Calculated properties

With DFT-HSE06, we obtain for an O vacancy decorated with 2 H atoms in the interfacial region of Si4O5N2 on Si(001) (0.6 Å deep in a-Si4O5N2, measured from interface 1) (remark: one site in one model) a net spin magnetic moment in charge state +1 of 1 Bohr magnetons and a peak single-atom spin from Hirshfeld population analysis, on Si, in the +1 charge state of 0.57 Bohr magnetons.
With DFT-HSE06, we obtain for a Si dangling bond (backed by two Si and one O) with added H near the interface of Al-doped HfO2/SiO2 on Si(001) (0.5 Å from the bottom SiO2/Si(001) interface (interface 4), on the Si side) (remark: one site in one model) a net spin magnetic moment in charge state 0 of 0.00 Bohr magnetons.
With DFT-HSE06, we obtain for a P vacancy near the interface of HfO2 on In-terminated InP(001) (8.0 Å into the InP from interface 1, the upper cation-terminated (001) face of InP against HfO2, at a site bonded to 4 In) (remark: one site in one model) a net spin magnetic moment in charge state 0 of 1 Bohr magnetons, a closest In–In distance across the vacancy at charge 0 of 3.20 angstrom and a peak single-atom spin from Hirshfeld population analysis, on In, in the 0 charge state of 0.27 Bohr magnetons.
Calculations on a vacant Si site near the SiO2/Si(001) interface (structural model 3) (7.6 Å on the Si side of interface 1, site bonded to 4 Si atoms) with DFT-HSE06 (remark: one site in one model) yield a net spin magnetic moment in charge state -1 of 1 Bohr magnetons, a closest Si–Si distance across the vacancy at charge -1 of 2.69 angstrom and a peak single-atom spin from Hirshfeld population analysis, on Si, in the -1 charge state of 0.46 Bohr magnetons.
With DFT-HSE06, we obtain for Fe on Ga's site with added H near the interface of Si3N4 on the polar faces of GaN (Ga-face GaN(0001)/Si3N4, interface no. 1, 3.2 Å on the GaN side) (remark: one site in one model) a net spin magnetic moment in charge state +1 of 5 Bohr magnetons and a peak single-atom spin from Hirshfeld population analysis, on Fe, in the +1 charge state of 3.96 Bohr magnetons.
Calculations on a polar-face SiO2/4H-SiC structure with one Si atom near the interface replaced by Hf (2.5 Å into the amorphous SiO2 from interface 2, the C face, (000-1), of 4H-SiC against SiO2, at a site bonded to 1 C + 3 O) with DFT-HSE06 (remark: one site in one model; its rebonding leaves an atom further out short of a bond) yield a net spin magnetic moment in charge state +1 of 1 Bohr magnetons, a d(Hf–O), shortest bond of the Hf atom, q = +1 of 1.896 angstrom, an intrinsic atomic orbital (IAO) partial charge of Hf in charge state +1 of 1.68 e and a peak single-atom spin from Hirshfeld population analysis, on C, in the +1 charge state of 0.58 Bohr magnetons.
Calculations on interstitial O near the a-La2O3/a-SiO2 interface (interface 1, depth 3.2 Å into a-La2O3, CN(La) = 4 and CN(O) = 1 for charge +2, CN(La) = 4 for charge -2) with DFT-HSE06 (remark: one site in one model; the defect moves or rebonds away from this site) yield a net spin magnetic moment in charge state +2 of 0.00 Bohr magnetons, a distance from the O atom to its nearest bonded neighbour, O, charge state +2 of 1.464 angstrom and an intrinsic atomic orbital (IAO) partial charge of O in charge state +2 of -0.45 e.
Calculations on an O-vacancy–2H complex near the interface of an Al2O3 overlayer on GaN(0001) (GaN(0001)/a-Al2O3, Ga face, interface 1, distance 1.1 Å into a-Al2O3) with DFT-HSE06 (remark: one site in one model; the passivant doesn't stay bonded at the defect) yield a net spin magnetic moment in charge state +3 of 1 Bohr magnetons and a peak single-atom spin from Hirshfeld population analysis, on Ga, in the +3 charge state of 0.43 Bohr magnetons.
With DFT-HSE06, we obtain for an O vacancy near the interface of amorphous SiO2 on β-Ga2O3(-201) (1.0 Å into the β-Ga2O3 from interface 1, at a site bonded to 3 Ga) (remark: one site in one model) a net spin magnetic moment in charge state +1 of 1 Bohr magnetons, a closest Ga–Ga distance across the vacancy at charge +1 of 2.77 angstrom and a peak single-atom spin from Hirshfeld population analysis, on Ga, in the +1 charge state of 0.36 Bohr magnetons.
Calculations on a Si vacancy with added H near the interface of amorphous SiO2 on amorphous InGaZnO4 (1.8 Å into the amorphous SiO2 from interface 1) with DFT-HSE06 (remark: one site in one model; the passivant doesn't stay bonded at the defect; the defect moves or rebonds away from this site) yield a net spin magnetic moment in charge state -3 of 0.00 Bohr magnetons, a d(H–O), shortest bond of the H atom, q = -3 of 0.969 angstrom and an intrinsic atomic orbital (IAO) partial charge of H in charge state -3 of 0.41 e.
With HSE06-D3(BJ) on r2SCAN+rVV10 geometries, we obtain for single Br atom on free-standing 1H-WS2 (monolayer), two S vacancies, one per face, at the shortest possible distance (as landed) a M_tot (spin) of 1 Bohr magnetons and a calculated band gap at Γ for a periodic sheet of 79 atoms of 1.06 eV.
Calculations on interstitial H near the GeO2/Ge(001) interface (7.7 Å into the Ge from interface 2, bonded to 2 Ge at charge +1, bonded to 1 Ge at charge -1) with DFT-HSE06 (remark: one site in one model) yield a net spin magnetic moment in charge state 0 of 1 Bohr magnetons, a d(H–Ge), shortest bond of the H atom, q = 0 of 1.682 angstrom, an intrinsic atomic orbital (IAO) partial charge of H in charge state 0 of -0.07 e and a peak single-atom spin from Hirshfeld population analysis, on Ge, in the 0 charge state of 0.22 Bohr magnetons.
With DFT-HSE06, we obtain for the oxygen-vacancy–fluorine complex near the interface of m-HfO2(001) grown on a-SiO2 (defect depth 0.7 Å from interface 1, host m-HfO2) (remark: one site in one model) a net spin magnetic moment in charge state +1 of 0.00 Bohr magnetons, a d(F–Hf), shortest bond of the F atom, q = +1 of 2.048 angstrom and an intrinsic atomic orbital (IAO) partial charge of F in charge state +1 of -0.45 e.
Calculations on an S vacancy with added Cl near the interface of amorphous HfO2 on monolayer WS2 (1L-WS2 side of interface 1, defect-interface separation 1.5 Å) with HSE06+D3(BJ) (remark: one site in one model; its depth differs with its charge) yield a net spin magnetic moment in charge state -3 of 0.00 Bohr magnetons, a d(Cl–Hf), shortest bond of the Cl atom, q = -3 of 2.467 angstrom and an intrinsic atomic orbital (IAO) partial charge of Cl in charge state -3 of -0.47 e.
Calculations on interstitial O near the interface of amorphous ZrO2 on amorphous Al2O3 (4.3 Å into the amorphous ZrO2 from interface 1, bonded to 1 O + 2 Zr at charge +2, bonded to 3 Zr at charge -2) with DFT-HSE06 (remark: one site in one model; the defect moves or rebonds away from this site; its depth differs with its charge) yield a net spin magnetic moment in charge state +2 of 0.00 Bohr magnetons, a distance from the O atom to its nearest bonded neighbour, O, charge state +2 of 1.426 angstrom and an intrinsic atomic orbital (IAO) partial charge of O in charge state +2 of -0.42 e.
With DFT-HSE06, we obtain for (NO)_Se in free-standing monolayer InSe (remark: such sites, shapes and spins missed their lab check) a total spin magnetisation (q = +2) of 1 Bohr magnetons, a total spin magnetisation (q = +1) of 0.0 Bohr magnetons, a total spin magnetisation (q = 0) of 1 Bohr magnetons and a total spin magnetisation (q = -1) of 0.0 Bohr magnetons.